{"formula": "bcc Mo Σ3 (111)[1-10] symmetric tilt GB with Mn at the boundary", "case": "substituting for Mo, 1.45 solute atoms per nm²", "xc": "LDA + Landauer transport", "remark": "the same calculation in r2SCAN missed its lab check on pure metals' clean boundaries; what a magnetic solute adds depends strongly on the functional; the functionals differ on the solute's moment; may not be converged; its magnetic state is unsure", "spin-up RA product [fΩ m²]": 1.51, "specific resistance, ↓ spin channel only [fΩ m²]": 1.51}
{"formula": "3-hexyne adsorbed on Ru(0001), with a full layer of H in fcc hollows", "case": "coverage 0.99 per nm², intact", "xc": "r²SCAN+rVV10", "remark": "not checked against measurements; at best metastable, as a reacted form is lower in r2SCAN+rVV10; a bond of the surface opens", "adsorption energy (negative if bound) [eV]": -1.42}
{"formula": "amorphous InGaZnO4 generated with a cooling rate of 270 K/ps", "case": "Ga atom (neighbours O at 1.79, 1.83, 1.85 and 1.99 Å; nearest metal Ga at 2.72 Å; 3.15 Å from the defect) at an O vacancy (charge +2; the missing O was bonded to 2 In and 1 Ga; nearest metals In at 2.6 Å, In at 2.6 Å, Zn at 2.8 Å, In at 2.9 Å and Ga at 3.1 Å)", "xc": "r2SCAN", "remark": "such values missed their lab check; a learned potential made the glass", "C_Q(⁷¹Ga) [MHz]": 27.7, "quadrupolar asymmetry": 0.38}
{"formula": "bare wurtzite ZnO(10-10)", "case": "ordered monolayer of the thiol C18H38S (R-SH → RS* + H*, R = octadecyl, H* on a surface anion), 2.98 molecules per nm², 1 per cell", "xc": "optB88-vdW on rev-vdW-DF2 geometries", "remark": "not checked against measurements", "ΔE_rxn per molecule (vs uncoated surface + gas, negative if favourable) [eV]": -4.00}
{"formula": "BCl3 adsorbed on an amorphous SiO2 surface with 2.1 –OTMS and 2.1 OH per nm²", "case": "coverage 0.69 per nm², intact", "xc": "r²SCAN+rVV10", "remark": "distant slab atoms move, so it may depend on the cell's size; one small patch, and a learned potential made the glass; the surface is metastable, as it has a lower form; at best metastable, as a reacted form is lower in r2SCAN+rVV10", "shortest bond from adsorbate B to surface O [Å]": 1.58, "largest Δr(B–Cl) upon adsorption [Å]": 0.102}
{"formula": "mono-H-terminated Si(100)-(2×1) (one H bonded to each dimer atom)", "case": "etch step (*Si)2Si(OH)2 + H2O2(g) → (*Si)Si(OH)3 + *Si(OH) (H2O2 breaking the Si-Si back bond; once the site has reacted with 1 H2O), 1.18 nm² cell", "xc": "rev-vdW-DF2//r²SCAN+rVV10", "remark": "not checked against measurements", "reaction energy referenced to the separated reactants [eV]": -4.60}
{"formula": "baddeleyite-type hafnia", "case": "Y substituting for Hf, charge +1, spin 1, about C1 symmetry, nucleus: O with 3 Hf at 2.05 to 2.16 Å, 2.67 Å from the atom with the most spin", "xc": "HSE06", "remark": "a lower, rearranged state exists", "smallest-magnitude principal value of the ¹⁷O hyperfine tensor [MHz]": 0.59, "intermediate-magnitude principal value of the ¹⁷O hyperfine tensor [MHz]": -0.74, "¹⁷O principal hyperfine coupling constant (largest in magnitude) [MHz]": -13.5, "core-polarisation term of the isotropic ¹⁷O HFCC [MHz]": 4.17}
{"formula": "Pca2₁ Hf0.5Zr0.5O2 with 12.5% Ga on cation sites, compensated by vacancies on 3.12% of O sites", "case": "(001) film at +2% biaxial strain, one quasi-random Hf14Zr14Ga4O62 cell, single domain, axis 1 the long one and 3 along the polarization as counted from fluorite", "xc": "r²SCAN+rVV10", "remark": "not checked against measurements; the polar phase is strongly distorted", "C44 [GPa]": 67, "C55 [GPa]": 30, "C66 [GPa]": 66}
{"formula": "bare Co(0001)", "case": "ordered monolayer of the sulfonic acid C8H18O3S (R-SO3H → RSO3* + ½ H2, R = octyl), 4.76 molecules per nm², 1 per cell", "xc": "rev-vdW-DF2", "remark": "not checked against measurements", "ΔE_rxn per molecule (vs uncoated surface + gas, negative if favourable) [eV]": -1.88, "SAM formation energy per area vs the unfunctionalized surface and gas-phase precursor (favorable when negative) [eV/nm²]": -8.9, "surface work function prior to functionalisation [eV]": 5.23}
{"formula": "one Al atom on a free-standing trigonal-prismatic (1H) WS2 monolayer lacking one S atom in the upper face and the S atom directly beneath it", "xc": "r²SCAN+rVV10", "remark": "this method missed its lab check", "E_sheet + E_free atom − E_sheet+atom at the most stable site [eV]": 2.23, "energy of the transition state for crossing the sheet, with the free atom as zero [eV]": 0.87, "most favorable site energy measured from bulk aluminum [eV]": 1.50, "formation energy of the pass-through transition state, referenced to bulk Al [eV]": 4.61, "relative energy of the deepest site (zero: adatom on pristine sheet) [eV]": -1.15, "transition-state energy of through-layer migration, adatom on the pristine layer as reference [eV]": 1.96}
{"formula": "H-terminated 4H-SiC(0001) (one H per surface Si atom)", "case": "etch step F2(g) → F (on the site's neighbour H) + F (on the site's own Si), with the surface's Si-H parted, which frees HF (the first reaction of F2 near the Si-C back bond of (*C)3SiH), 0.98 nm² cell", "xc": "RPBE//r²SCAN+rVV10", "remark": "not checked against measurements; on the hexagonally stacked one of this polytype's two terraces", "ΔE_rxn from isolated reactants to product [eV]": -6.60}
{"formula": "gas-phase dissociative electron attachment e⁻ + InH(OiPr) → InH + OiPr⁻", "xc": "PBE0-D3(BJ)//ωB97X-D3(BJ)", "remark": "not checked against measurements", "E_th (thermochemical, 0 K) [eV]": 0.22}
{"formula": "indium(III) antimonide", "case": "Mg interstitial, in the growth that favours it most, with chemical potentials relative to the elements of -0.55 eV for Mg", "xc": "r²SCAN+rVV10 with HSE06 band edges", "remark": "an unsure finite-size correction; a lower state may be missing; not checked against measurements", "E_form at the VBM (q = +2) [eV]": 0.17, "defect formation energy with E_F halfway between the VBM and CBM [eV]": 0.53}
{"formula": "aqueous cleavage of the Si-N bond of SiH-NH at a corner of the cage Si4(NH)6, whose other corners bear H (a cluster model of silicon nitride) by acid hydrolysis with H3O⁺", "case": "3 further explicit waters, etchant at 1 mol/L, associative path", "xc": "r²SCAN-D4/SMD//B3LYP-D4", "remark": "this method missed its lab check; a structure keeps a stray imaginary mode", "ΔG(IM2) relative to isolated reactants (adduct, T = 25 °C) [kJ mol⁻¹]": -29.9}
{"formula": "wurtzite Ga0.75Sc0.25N doped with 8.33% Lu on the cation sites", "case": "stress-free, one quasi-random Ga32Sc12Lu4N48 cell, single domain", "xc": "HSE06", "remark": "not checked against measurements", "C11 [GPa]": 283, "C12 [GPa]": 139, "C13 [GPa]": 120, "C33 [GPa]": 230, "C44 [GPa]": 80}
{"formula": "polar orthorhombic ZrO2 whose cation sites are 3.12% Gd and 3.12% Sc, with 1.56% of the O sites vacant to compensate", "case": "stress-free, one quasi-random Zr30GdScO63 cell, single domain, axis 1 the long one and 3 along the polarization as counted from fluorite", "xc": "HSE06", "remark": "not checked against measurements", "C44 [GPa]": 83, "C55 [GPa]": 73, "C66 [GPa]": 109}
{"formula": "the reaction SiH2CH3* → CH3* + SiH2* on Cu(111)", "xc": "rev-vdW-DF2", "remark": "this method missed its lab check", "intrinsic activation energy of the surface step, from the adsorbed reactant [eV]": 1.33}
{"formula": "breaking of the Ge-O bond in a cluster model of GeO2, Ge(OH)F2-OGe(OH)3, on reaction with HF2⁻ in the aqueous phase", "case": "3 further explicit waters, etchant at 1 mol/L, associative path", "xc": "ωB97M-V/SMD//B3LYP-D4", "remark": "this method missed its lab check", "electronic energy of the third intermediate (an adduct) with respect to the isolated reactants [kJ mol⁻¹]": -140.8, "electronic energy change from the isolated reactants to the fourth TS (cleavage of the germanium–oxygen bond) [kJ mol⁻¹]": -114.8, "electronic energy of the product complex relative to the isolated reactants [kJ mol⁻¹]": -145.8}
{"formula": "monoclinic ZrO2(-111), hydroxylated (4.5 bridging OH per nm²)", "case": "MoCl5 adsorbed on a full inhibitor layer of butylphosphonic acid (bound by BuPO3H2 + OH* → PC4H10O3* + H2O; 4.5 per nm²), less one molecule per cell,, 1.33 nm² cell", "xc": "transition-state theory on HSE06-D3(BJ)//r²SCAN+rVV10", "remark": "not checked against measurements; the reference layer relaxed to a lower form; with estimated vibrations", "Arrhenius E_des for intact molecular desorption at 400 °C [eV]": 0.69, "log10(k_des/s⁻¹) for molecular desorption at 250 °C": 9.9, "log10(k_des/s⁻¹) for molecular desorption at 400 °C": 11.4, "log10(k_des/s⁻¹) for molecular desorption at 550 °C": 12.3}
{"formula": "gas-phase reaction [La(OMe)3]2 → 2 La(OMe)3", "xc": "CCSD(T)//PBE0-D3(BJ)", "remark": "not checked against measurements", "ΔH_298K of dissociation [kJ mol⁻¹]": 220.1}
{"formula": "gas-phase reaction PdMe2(PMe3)2 → PdMe(PMe3)2 + Me", "xc": "r²SCAN-D4//PBE0-D3(BJ)", "remark": "not checked against measurements", "BDE at 298 K [kJ mol⁻¹]": 215.7}
{"formula": "the reaction Al(CH3CH(CH2)CH3)2(N(CH3)2)* → Al(CH3CH(CH2)CH3)2* + N(CH3)2* on Al-terminated γ-TiAl(110)", "xc": "harmonic transition-state theory on RPBE//rev-vdW-DF2", "log10 of the rate constant of the forward reaction in s⁻¹ at 200 °C": 7.5, "log10 of the rate constant of the forward reaction in s⁻¹ at 300 °C": 8.5, "log10 of the rate constant of the forward reaction in s⁻¹ at 400 °C": 9.2, "300 °C reverse rate constant per site at unit coverages, log10(k/s⁻¹)": 7.3, "reactive sticking coefficient at 300 °C (log10)": -9.8}
{"formula": "aqueous conversion of [CuF(H2O)3] (tetrahedral, singlet) to [CuF(H2O)2] (T-shaped, singlet)", "case": "balanced by liquid water", "xc": "ωB97M-V/SMD//B3LYP-D4 with 12 explicit outer waters and a learned potential's vibrations", "remark": "not checked against measurements; unsure by about 10 kJ/mol", "standard ΔG at 25 °C [kJ mol⁻¹]": 10.0}
{"formula": "a-In–Ga–Zn–O with cation ratio In:Ga:Zn = 4:1:1", "case": "O atom (bonded to 2 In and 1 Ga; 1.80 Å from the defect) at an O vacancy holding one H (charge -1; as H on metal; the missing O was bonded to 2 In and 2 Ga; nearest metals Ga at 1.8 Å, Ga at 2.2 Å, In at 2.3 Å, In at 2.3 Å and Ga at 3.4 Å)", "xc": "r2SCAN", "remark": "not checked against measurements; a learned potential made the glass; the structure isn't a minimum in HSE06; it may ionize in a larger cell; metals trap two of the electrons, and in HSE06 such forms are almost never as stable as charge +1; without the cell's charged background, about 0.2 eV higher per unit of positive charge; with the core hole its sign may differ", "O 1s BE shift (initial state only) vs. mean O BE of the defect-free film [eV]": 0.06, "defect-induced initial-state shift in the O 1s binding energy of the same atom [eV]": -0.20}
{"formula": "amorphous In-Ga-Zn oxide (In:Ga:Zn = 2:1:3)", "case": "O atom (bonded to 2 In and 1 Zn; 3.01 Å from the defect) at an O vacancy holding one H (charge -1; as H on metal; the missing O was bonded to 2 In and 1 Zn; nearest metals Zn at 1.8 Å, In at 2.1 Å, In at 2.3 Å, In at 3.3 Å and In at 3.4 Å)", "xc": "r2SCAN", "remark": "such values missed their lab check; a learned potential made the glass; metals trap two of the electrons, and in HSE06 such forms are almost never as stable as charge +1; includes a lasting rearrangement of the glass", "NQCC C_Q for ¹⁷O [MHz]": 4.82, "quadrupolar asymmetry": 0.11}
{"formula": "clean amorphous Al2O3 surface", "case": "ligand transfer O* + SO2Cl2 → O-SO2Cl* + Cl*, which hands Cl to a top Al atom (originally bonded to 3 O), 1.11 nm² cell", "xc": "r²SCAN+rVV10", "remark": "one patch of a glass that a learned potential made", "zero-point energy correction to the activation barrier, relative to the adsorbed state [eV]": -0.04, "change in zero-point energy from the separated reactants to the transition state [eV]": 0.01, "ΔZPE of adsorption before reaction [eV]": 0.05, "difference in zero-point vibrational energy between the product and the separated reactants [eV]": 0.06}
{"formula": "reaction Mo(N(CH3)2)3(NH)* → Mo(N(CH3)2)3N* + H* on Mo/N-terminated β-Mo2N(001)", "xc": "optB88-vdW//rev-vdW-DF2", "remark": "this method puts whole depositions too far uphill", "reaction energy at infinite separation of the adsorbed species [eV]": -0.14}
{"formula": "Pt2Al3", "sg": "P-3m1", "case": "interstitial Pt", "xc": "PBEsol", "remark": "the same calculation in r2SCAN missed its lab check on diffusion in compounds; a lower path may exist", "migration barrier along c [eV]": 3.12, "activation enthalpy for diffusion parallel to c, ΔH_f + ΔH_m, at stoichiometry and 300 °C [eV]": 4.34}
{"formula": "nickel monoaluminide", "sg": "Pm-3m", "case": "bound O–vacancy pair, with the vacancy on the Ni site,, O next to 4 Al and 1 Ni", "xc": "PBEsol on rescaled r²SCAN geometries", "remark": "not checked against measurements", "E_b of interstitial O to the vacancy (no ZPE, E_b > 0 for attraction) [eV]": 1.47, "vacancy trap binding energy for the oxygen interstitial (attraction positive, r2SCAN ZPVE included) [eV]": 1.50}
{"formula": "WF6* + Si* → WF5* + SiF* on W(110)", "xc": "r²SCAN+rVV10//rev-vdW-DF2", "remark": "the same calculation in rev-vdW-DF2 missed its lab check; an adsorbed state has a lower form, perhaps behind a barrier", "activation energy E_a (reference: reactants adsorbed separately) [eV]": 0.83}
{"formula": "gaseous RhMe(CO)⁺", "case": "doublet, cation of: carbonyl(methyl)rhodium", "xc": "ωB97X-D3(BJ)", "shortest Rh–C bond length (central atom to ligand) [Å]": 1.882, "longest centre–ligand distance r_max(Rh–C) [Å]": 1.990, "θ_C-Rh-C [degrees]": 90}
{"formula": "bare β-Si3N4(0001)", "case": "surface N atom (bonded to 2 Si, and to C of the adsorbate; 0.4 Å below the adsorbate-free surface's top heavy atom) beside intact adsorbed RuCp2, coverage 0.67 per nm²", "xc": "r²SCAN on r²SCAN+rVV10 geometries", "remark": "the surface is metastable, as it has a lower form; partly dissociated, with a bond stretched by over 18%", "Bader effective charge of nitrogen in the ground state [e]": -1.93, "Bader charge on N in the core-hole state, including the charge of the hole [e]": -1.54}